Calculated properties

| formula | symmetry | functional | largest spin moment on one atom [μB] |
|---|---|---|---|
| BaSrRu₂O₆ | Imm2 | HSE06 | 1.147 |